Simulation summary

bare Mo(110), W atom (in F4W; bonded to 4 F, and to Mo of the surface) of the adsorbed product of the step WF5* → WF4* + F* (earlier: WF6 dissociates at its bond to F), coverage 0.89 per nm² / r2SCAN on r2SCAN+rVV10 geometries (remark: the product may have lower forms) / initial-state Bader charge of W (no core hole) 1.68 e / Bader charge on W in the core-hole state, including the charge of the hole 1.33 e / number of electrons gained by the adsorbate on core-hole formation from Bader analysis, which overestimates the charge transfer 1.26
Al/Al(111), single adatom at an A-type step with alternating Al and Si edge atoms / RPBE (remark: the same calculation in r2SCAN+rVV10 missed its lab check on barriers; the adatom is metastable, as it's lower once it enters or rearranges the surface; the added element's arrangement is assumed) / migration barrier on the upper terrace, by hopping 0.056 eV / hopping activation energy along the base of the step 0.435 eV / Ea for step descent by hopping (initial state at the upper step edge) 0.330 eV / Ehrlich–Schwöbel barrier via hopping (saddle-point energy at the step minus that on the terrace) 0.116 eV / interlayer diffusion barrier by the exchange (push-out) mechanism, from the upper step edge 0.026 eV / ES barrier for descent by exchange, E_saddle(step) − E_saddle(terrace) -0.189 eV
second transition state in the aqueous cleavage of the Si-Si bond of SiH3-SiH3 (a cluster model of silicon) by water (helped by ethylenediamine), 3 further explicit waters, etchant at 1 mol/L, associative path; at this point: Si-Si breaks / B3LYP-D4/C-PCM / Si(central)–Si(leaving) bond length 2.739 Å / absolute value of the imaginary frequency 105 cm^-1
pair of neutral Si and Cr atoms in vacuum, lowest state found, E(AB) − E(A) − E(B) / scalar-relativistic CCSD(T) (remark: not checked against measurements) / interaction potential at an internuclear distance of 0.45 Å 956.8 eV / interaction potential at an internuclear distance of 0.5 Å 710.6 eV / interaction potential at an internuclear distance of 0.6 Å 420.6 eV / interaction potential at an internuclear distance of 0.8 Å 170.2 eV / interaction potential at an internuclear distance of 0.9 Å 104.1 eV / interaction potential at an internuclear distance of 1 Å 63.81 eV
freestanding polar orthorhombic (Pmn2_1) HfO2 (010) slab with 8 cation layers, indices based on a 3.4 × 5.1 × 3.8 Å unit cell, bare surfaces / r2SCAN on r2SCAN+rVV10 geometries (remark: not checked against measurements; it may have no barrier to the lower form; only metastable) / specific surface energy (mean of both faces) 0.99 J m-2 / ΔE_tot w.r.t. the bulk P21/c phase 323.6 meV per cation / absolute value of the vacuum-level discontinuity across the film 0.01 eV
W in Im-3m, uniaxial tension along [100] superimposed on a constant hydrostatic tensile stress of 2 GPa, other stress components relaxed, stress and strain relative to the hydrostatic state / r2SCAN / ΔH at tensile strain ε = 15% 310.9 meV per atom / ΔH at tensile strain ε = 17.5% 383.4 meV per atom / ΔH at tensile strain ε = 20% 451.8 meV per atom
aqueous reaction CH3COOH + Ga(OH)2(NHGa(OH)2(H2O))(H2O) → Ga(OH)2(OC(O)(CH3))(H2O) + Ga(OH)2(NH2)(H2O), un-ionized molecules at 1 M in pure water, without explicit solvation / LC-ωPBE-D3(BJ)/SMD//B3LYP-D4 (remark: checked against only a few measurements) / G(products) − G(reactants) at 25 °C -26.1 kJ/mol
2 QL α-In2Se3 film (octahedral sides in, tetrahedral sides out) sheared from AbBcA BaCcB to AbBcA CbAaC stacking order, out-of-plane pressure of 2 GPa, stacking labeled bottom to top, anions in uppercase / r2SCAN+rVV10 (remark: not checked against measurements) / magnitude of the electrostatic potential step across a lone α-In2Se3 layer on this lattice 1.364 V
zinc-blende InAs in F-43m, interstitial Li, charge +1, no free-carrier scattering, 1e20 defects/cm³ / r2SCAN + T-matrix and Boltzmann transport (remark: this method missed its lab check on dopants that give free carriers; the defect's scattering is probably a little low; the host's gap nearly or wholly closes in this functional) / mean inverse phonon lifetime at 0.5 THz from defect-induced force-constant changes alone 0.022 ns⁻¹ / mean inverse phonon lifetime at 1 THz from defect-induced force-constant changes alone 0.79 ns⁻¹ / mean inverse phonon lifetime at 1.5 THz from defect-induced force-constant changes alone 17 ns⁻¹ / mean inverse phonon lifetime at 2 THz from defect-induced force-constant changes alone 40 ns⁻¹
pair of neutral F and Os atoms in vacuum, lowest state found, head-on (180° c.m. scattering), c.m. energies / scalar-relativistic CCSD(T) (remark: not checked against measurements) / minimum interatomic separation R_min in a collision at 300 eV 0.698 Å
the third transition state in the aqueous cleavage of the Si-N bond of Si(OSiH3)(NH2)2-NHSiH3 (a cluster model of silicon oxynitride) by F⁻, 3 further explicit waters, etchant at 1 mol/L, associative path; at this point: Si-N breaks / ωB97M-V/SMD//B3LYP-D4 / Si–N(leaving group) Wiberg bond index 0.06 / intrinsic atomic orbital partial charge on the central silicon atom 1.89 e / IAO charge on the leaving N -1.04 e
CHCCHC* on Si-terminated HfSi(210) (cell axes b < c < a) / optB88-vdW//rev-vdW-DF2 (remark: the same calculation in rev-vdW-DF2 missed its lab check) / formation energy ΔEf with respect to gaseous CH4 and H2 5.09 eV
ion-pair dissociation of gaseous SrO into Sr⁺ and O⁻ by electron impact / PBE0-D3(BJ)//ωB97X-D3(BJ) (remark: not checked against measurements) / Eth (thermochemical, 0 K) 8.48 eV
interstitial N in a stack of amorphous HfO2 between TaN(001) electrodes with 4.8 more O per nm², 1.6 Å from the electrode's outer plane at interface 1, 8.0×10¹³ per cm² / HSE06 (remark: one site in one model; not checked against measurements) / E_f at the electrode's EF (N2 molecule reference) 0.55 eV
MgAu2Ga in P6_3/mmc / RPBE + Boltzmann transport (remark: the same calculation in r2SCAN missed its lab check) / a-axis electron mean free path at 295 K, ρλ/ρph 13.6 nm / λc at 295 K, electron mean free path from (ρλ)_c/ρph,c 10.6 nm / current-weighted average electronic mean free path in the a direction at 295 K 14.3 nm / current-weighted electron MFP along c at 295 K 11.6 nm
one N atom replacing one O atom in amorphous In-Ga-Zn oxide (In:Ga:Zn atomic ratio 2:2:1), at an O site with original bond lengths of 1.83 and 1.87 Å (Ga–O) and 2.19 Å (In–O) / r2SCAN (remark: a learned potential made the glass; not checked against measurements, and a related check on crystals missed; one site in one model) / (1+/1−) thermodynamic transition level above the valence band edge 0.91 eV
quartz (SiO2) in P3_221, H(i)–Hf(Si) complex, charge -1, atom: O with 1 Si at 1.63 Å and 1 Hf at 1.99 Å, 2.0 Å from the defect / PBEsol ΔSCF on r2SCAN geometries (remark: such values missed their lab check) / O 1s core-level shift (CLS) referenced to the ideal bulk crystal -3.00 eV
Ce:ZrO2 in the antipolar Pbca phase, 12.5 cation% Ce, unstressed, disorder represented by a single Zr28Ce4O64 quasirandom cell / r2SCAN+rVV10 (remark: not checked against measurements) / calculated bandgap (counting any defect levels) 2.42 eV
gas-phase reaction WF6 + Si(OH)(OSiH3)3 → W(OSi(OSiH3)3)F5 + HF, second reactant: a molecular model of a lone silanol; surface modeled: silica / transition-state theory with Eckart tunneling on ωB97M-V//ωB97X-D3(BJ) (remark: not checked against measurements) / common logarithm of the limiting high-pressure reaction probability per collision at 100 °C -14.0 / common logarithm of the limiting high-pressure reaction probability per collision at 200 °C -12.5 / common logarithm of the limiting high-pressure reaction probability per collision at 300 °C -11.5 / common logarithm of the limiting high-pressure reaction probability per collision at 400 °C -10.8
gas-phase ion-pair formation e⁻ + EtCOMe → CH3CH2C(O)CH2⁺ (rearranged) + H⁻ + e⁻, parent molecule: 2-butanone / ωB97M-V//ωB97X-D3(BJ) (remark: not checked against measurements) / Eth (thermochemical, 0 K) 9.92 eV
gaseous Zr(hmds)2Cl2, from the crystal with space group P212121, 4 formula units per primitive cell, hypothetical packing copied from the Ti analogue / rev-vdW-DF2 / total dipole moment 3.06 D / mean Zr-Cl bond length 2.379 Å / mean Zr-N bond length 2.047 Å
wurtzite GaN with 33.3% Y on the cation sublattice, (0001) thin film under +2% biaxial strain, one quasirandom Ga32Y16N48 supercell / r2SCAN (remark: not checked against measurements) / lattice parameter a 3.473 Å / lattice constant c 5.204 Å
Si0.5Ge0.5(100)-(2×1):H (one H bonded to each dimer atom), band of the Si-H stretch of SiH bonded to two Ge and Si (mixed with the Si-H stretch of SiH bonded to three Ge; 2 modes per cell) at the reacting site before the step Si-H* + Hf(NMe2)4 → Si-Hf(NMe2)3* + HNMe2, cell area 1.2 nm² / r2SCAN+rVV10 (remark: one random arrangement of the alloy) / intensity-weighted centroid of the harmonic frequencies 2160 cm^-1 / Morse estimate of the anharmonic vibrational wave number 2079 cm^-1 / harmonic frequency of the deuterated isotopologue (D replacing H) 1554 cm^-1
reaction CCHCHC(CH)CHC* + O* → CCHCHC(C)CHC* + OH* on the Rh(111) surface / harmonic transition-state theory on RPBE//rev-vdW-DF2 / 200 °C forward rate constant per site at unit coverages, log10(k/s⁻¹) 1.5 / 300 °C forward rate constant per site at unit coverages, log10(k/s⁻¹) 3.6 / 400 °C forward rate constant per site at unit coverages, log10(k/s⁻¹) 5.2 / 300 °C reverse rate constant per site at unit coverages, log10(k/s⁻¹) 2.8
InGaZnO4 (amorphous, low density, 5.53 g/cm³), O atom (bonded to 3 In and 1 Zn at 2.03 to 2.21 Å), pristine, quenched model 2 / LAK on r2SCAN geometries (remark: such values missed their lab check; a learned potential made the glass) / nuclear quadrupole coupling constant C_Q of ¹⁷O 2.29 MHz
decomposition of surface-bound CH3CH2OH to surface-bound CH3CH2O and hydrogen adatom on Co(0001) / r2SCAN+rVV10//rev-vdW-DF2 (remark: not checked against measurements) / ΔrE for separately adsorbed species -1.09 eV
beta-Ga2O3 in C2/m, O(i)–Si(Ga) complex, most favourable atomic arrangement for each defect charge / HSE06 (remark: it may have changed its form; not checked against measurements) / change in defect formation energy at -2% biaxial strain in the (001) plane for charge state -1, with the Fermi level at the VBM 160 meV
ZnTe in F-43m, W(Zn) / r2SCAN+rVV10 (remark: the spin is unsure) / N_unpaired (q = +2) 2 / N_unpaired (q = -1) 1 / N_unpaired (q = -2) 0.0 / W local moment for q = +2 (PAW sphere) 1.67 μB / W local moment for q = -1 (PAW sphere) 0.84 μB
a-In–Ga–Zn–O with cation ratio In:Ga:Zn = 1:2:1, O atom (neighbours Ga at 1.96 Å (which has 5 O), In at 2.07 Å (5 O), In at 2.12 Å (6 O); 3.97 Å from the defect) at an O vacancy (charge 0; the missing O was bonded to 2 Ga and 1 Zn; nearest metals Zn at 1.6 Å, Ga at 1.6 Å, Ga at 1.6 Å, Ga at 3.1 Å and Ga at 3.3 Å) / r2SCAN with half a core hole (remark: such values missed their lab check; a learned potential made the glass) / E_onset(with defect) − E_onset(without defect) for the same atom's O K-edge absorption -0.60 eV / O K-edge absorption centroid shift relative to the same atom without the defect -0.15 eV
freestanding ZrO2 membrane with (100) faces and 8 cation layers, derived from the tetragonal P42/nmc polymorph, indices referred to a 3.6 × 3.6 × 5.2 Å cell, 1 O adsorbed as peroxide per 37 Å² surface cell on each side / HSE06 on r2SCAN+rVV10 geometries (remark: not checked against measurements) / polymorph energy of the bulk from which the slab was cut, measured from the monoclinic (P21/c) bulk 95.3 meV per cation
wurtzite AlN with Gd on 16.7% of the cation sites, (0001) film at +2% biaxial strain, one quasi-random Al40Gd8N48 cell / PBEsol (remark: the same calculation in r2SCAN+rVV10 missed its lab check) / thickness coupling coefficient kt² 14.1 %
Ge–Si bond oxidation in GeH(SiH3)2-SiH3 (SiGe model cluster) by aqueous HO2⁻, microsolvated by 3 additional H2O, etchant at 1 M, multistep oxidative route, not the lowest identified / r2SCAN-D4/SMD//B3LYP-D4 (remark: this method missed its lab check; ωB97M-V's barriers for Ge and SiGe are far above those from measured etch rates) / Gibbs free energy barrier at 25 °C (largest rise from the reactants or any preceding minimum) 35.5 kJ/mol